First-principles data

At the r2SCAN meta-GGA level, Ta substituting for Np (next to 4 O and 2 S) in Np4SO3 in Pm-3m (12.5% Ta) (remark: doubtful) shows a density of electronic states g(E) within roughly 0.4 eV on either side of the Fermi level of 0.717 states/eV per atom and a spin polarisation near the Fermi level of 46.48 %. At the SCAN+rVV10 level, tetragonal Ca4Cu in P-42_1c, no. 114 shows a density of electronic states g(E) within roughly 0.4 eV on either side of the Fermi level of 0.902 states/eV per atom. At the MACE-MPA-0 (machine-learned potential) level, BaSrPd2P2 in P-3m1 shows a B0 of 71 GPa. At the vdW-DF2 level, monoclinic ordered Tl2S0.5Se0.5 (010) in C2/m, no. 12 (4.4 Å film) shows an ionisation energy of 4.70 eV. According to PBEsol+DMFT, hcp cobalt in P6_3/mmc, no. 194 has a maximum dynamically screened moment of a d shell in the paramagnetic state of 0.683 Bohr magnetons and a largest instantaneous d-shell magnetic moment of 1.598 Bohr magnetons. According to PBEsol+DMFT, LaNdNi4Ge2Sb2 in Imma has a maximum dynamically screened moment of a d shell in the paramagnetic state of 0.066 Bohr magnetons, a largest instantaneous d-shell magnetic moment of 0.980 Bohr magnetons and a quasiparticle mass renormalization of 1.225. At the DFT-LDA level, boron-site gallium in tetragonal BaPt4B4 in I4/m, no. 87 (1 in 12) (remark: doubtful: it includes the strain energy of another functional's geometry) shows a substitution energy of 0.28 eV. At the r2SCAN meta-GGA level, molybdenum-site niobium in trigonal ZrMoS2Te2 in P3m1, no. 156 (1 in 4) shows a density of electronic states g(E) within roughly 0.4 eV on either side of the Fermi level of 0.337 states/eV per atom. At the PET-OMat-S (machine-learned potential) level, trigonal NbMo3Cu2Al6 in P3m1, no. 156 shows a ΔHf of -0.22 eV per atom. According to PET-OMat-S (machine-learned potential), triclinic Fe3RuGa2 in P1, no. 1 has a ΔHf of -0.08 eV per atom. At the DFT-LDA level, tantalum-site niobium (next to 8 Ta) in monoclinic Ta7Mo in C2/m, no. 12 (1 in 28) (remark: doubtful: it includes the strain energy of another functional's geometry) shows a substitution energy of -0.01 eV. At the DFT-LDA level, the (010) surface of CsPbAs in R3m (10.9 Å film) (remark: doubtful: it includes the strain energy of another functional's geometry) shows a surface energy per unit area of 0.43 J/m2. At the PET-OMat-S (machine-learned potential) level, the neutral hydrogen interstitial in cubic TiCu3S4 in P-43m, no. 215 (32-atom cell, from the pure elements) shows an E_f of 0.05 eV. According to PBEsol+SOC, chlorine-site oxygen (next to 1 Mg and 2 Mn) in a sheet of Mg2MnCl6 (1 in 18) has a net spin magnetization integrated over the cell of 14 Bohr magnetons, a largest on-site spin moment of 4.429 Bohr magnetons and a largest absolute orbital contribution to an atom's magnetic moment of 0.003 Bohr magnetons. According to HSEsol, Ta substituting for Zr (14-fold site) in Zr6CoGa2 in P-62m (5.56% Ta) has a density of electronic states g(E) within roughly 0.4 eV on either side of the Fermi level of 0.773 states/eV per atom. According to r2SCAN meta-GGA, the (001) surface of SnNb2O6 in C2/c (5.6 Å film) (remark: doubtful: the cells may differ in a second way, such as a distortion that only some of them made, so their differences needn't come from the stated change) has an ionisation energy of 7.23 eV.